Computed values

r2SCAN+rVV10 gives a short-circuited Mo(111)/Hf0.5Zr0.5O2(001)/Mo(111) capacitor with a polar Pca2_1 film (8 cation planes thick, ordered alloy, bcc Mo strained to fit the film, abrupt single-domain model, polarization counted from cubic fluorite) (remark: this method missed its lab check; the electrode is strained by up to 6.3%; an electrode reconstructed; includes any change in the interface's bonding) an electron barrier with polarization pointing away from the electrode minus that with it pointing toward the electrode of -1.10 eV and an effective interfacial screening length of -0.072 Å.
PBEsol on r2SCAN+rVV10 geometries gives a shorted capacitor of polar (Pca21) Hf0.5Zr0.5O2 (111) between Pt(111) electrodes (6 cation planes thick, ordered alloy, fcc Pt strained to fit the film, abrupt single-domain model, polarization counted from cubic fluorite, with 1/2 O removed and 1/2 N added for each outermost cation at its top interface, at the bottom electrode) (remark: the same calculation in r2SCAN+rVV10 missed its lab check; an electrode reconstructed; includes any change in the interface's bonding) an electron barrier with polarization pointing away from the electrode minus that with it pointing toward the electrode of 0.06 eV.
LDA on r2SCAN+rVV10 geometries gives a short-circuited W(110)/HfO2(001)/W(110) capacitor with a polar Pca2_1 film (8 cation planes thick, bcc W strained to fit the film, abrupt single-domain model, polarization counted from cubic fluorite, with 1/2 O added and 1/2 H added for each outermost cation at its top interface, at the bottom electrode) (remark: the same calculation in r2SCAN+rVV10 missed its lab check; includes any change in the interface's bonding) an electron barrier with polarization pointing away from the electrode minus that with it pointing toward the electrode of -0.50 eV.
PBEsol on r2SCAN+rVV10 geometries gives a ferroelectric o-phase (Pca21) Hf0.5Zr0.5O2 (001) layer between two grounded Ti-terminated TiN (111) contacts (8 cation planes thick, ordered alloy, rock-salt TiN strained to fit the film, abrupt single-domain model, polarization counted from cubic fluorite, with 1/2 H added for each outermost cation at its top interface, at the bottom electrode) (remark: the same calculation in r2SCAN+rVV10 missed its lab check; includes any change in the interface's bonding) an electron barrier with polarization pointing away from the electrode minus that with it pointing toward the electrode of 0.50 eV.
spin-polarized r2SCAN+rVV10 on geometries relaxed without spin predicts that a ferroelectric o-phase (Pca21) HfO2 (001) layer between two grounded Ta-terminated TaC (111) contacts (8 cation planes thick, rock-salt TaC strained to fit the film, abrupt single-domain model, polarization counted from cubic fluorite) (remark: the same calculation in r2SCAN+rVV10 missed its lab check; includes any change in the interface's bonding) has an electron barrier with polarization pointing away from the electrode minus that with it pointing toward the electrode of -0.85 eV.
TASK on r2SCAN+rVV10 geometries predicts that a hexagonal wurtzite Al0.67Sc0.33N(0001) slab between the Ti-terminated (111) surfaces of two TiN electrodes shorted together (8 cation planes thick, ordered alloy with zigzag chains of the rarer cation, rock-salt TiN strained to fit the film, abrupt single-domain model, with 1 N removed and 1 O added for each outermost cation at its top interface, at the bottom electrode) (remark: the same calculation in r2SCAN+rVV10 missed its lab check; the electrode is strained by up to 5.6%; a band edge is near the Fermi level in r2SCAN+rVV10, so carriers may spill into the film; includes any change in the interface's bonding) has an electron barrier with polarization pointing away from the electrode minus that with it pointing toward the electrode of -1.44 eV.
PBEsol with a finer k-mesh on r2SCAN+rVV10 geometries gives a shorted capacitor of tetragonal (P4mm) PbZr0.5Ti0.5O3 (001) between Al(001) electrodes (16 cation planes thick, ending in (Zr,Ti)O2 below and PbO above, ordered alloy, fcc Al strained to fit the film, abrupt single-domain model, at the bottom electrode) (remark: the same calculation in r2SCAN+rVV10 missed its lab check; an electrode reconstructed; carriers spilled into the film in r2SCAN+rVV10, so barriers and fields reflect a pinned band edge, not the interface; includes any change in the interface's bonding) an electron barrier with polarization pointing away from the electrode minus that with it pointing toward the electrode of -0.54 eV.
spin-polarized r2SCAN+rVV10 on geometries relaxed without spin predicts that a shorted capacitor of polar (Pca21) Hf0.5Zr0.5O2 (001) on Ti-ended TiN(111) and under Nb-ended NbN(111) (8 cation planes thick, ordered alloy, rock-salt TiN and rock-salt NbN strained to fit the film, abrupt single-domain model, polarization counted from cubic fluorite, at the top electrode) (remark: the same calculation in r2SCAN+rVV10 missed its lab check; an electrode reconstructed; electrons in the film probably pin an interface's barrier; includes any change in the interface's bonding) has an electron barrier with polarization pointing away from the electrode minus that with it pointing toward the electrode of 0.67 eV.
spin-polarized r2SCAN+rVV10 on geometries relaxed without spin gives a ferroelectric o-phase (Pca21) Hf0.5Zr0.5O2 (001) layer between two grounded Ti-terminated TiB2 (0001) contacts (8 cation planes thick, ordered alloy, AlB2-type TiB2 strained to fit the film, abrupt single-domain model, polarization counted from cubic fluorite) (remark: the same calculation in r2SCAN+rVV10 missed its lab check; a band edge is near the Fermi level in r2SCAN+rVV10, so carriers may spill into the film; electrons in the film probably pin an interface's barrier; includes any change in the interface's bonding) an electron barrier with polarization pointing away from the electrode minus that with it pointing toward the electrode of 0.74 eV.
PBEsol on r2SCAN+rVV10 geometries predicts that a polar tetragonal (P4mm) PbZr0.5Ti0.5O3(001) slab between the (001) faces of two short-circuited rhodium electrodes (16 cation planes thick, ending in (Zr,Ti)O2 below and PbO above, ordered alloy, fcc Rh strained to fit the film, single domain, at the top electrode) (remark: the same calculation in r2SCAN+rVV10 missed its lab check; the electrode is strained by up to 6.0%; an interface reacted; includes any change in the interface's bonding) has an electron barrier with polarization pointing away from the electrode minus that with it pointing toward the electrode of -0.02 eV.
PBEsol with a finer k-mesh on r2SCAN+rVV10 geometries gives a short-circuited W(110)/ZrO2(001)/W(110) capacitor with a polar Pca2_1 film (8 cation planes thick, bcc W strained to fit the film, abrupt single-domain model, polarization counted from cubic fluorite, with 1/2 O removed for each outermost cation at its top interface, at the top electrode) (remark: the same calculation in r2SCAN+rVV10 missed its lab check; includes any change in the interface's bonding) an electron barrier with polarization pointing away from the electrode minus that with it pointing toward the electrode of 0.05 eV.
LDA on r2SCAN+rVV10 geometries predicts that the TiB2(0001)/w-Ga0.67Sc0.33N(0001)/TiB2(0001) junction in short circuit with B termination of both electrodes (8 cation planes thick, ordered alloy with zigzag chains of the rarer cation, AlB2-type TiB2 strained to fit the film, single domain) (remark: the same calculation in r2SCAN+rVV10 missed its lab check; the electrode is strained by up to 5.3%; an electrode reconstructed; an interface reacted; includes any change in the interface's bonding) has an electron barrier with polarization pointing away from the electrode minus that with it pointing toward the electrode of -0.85 eV.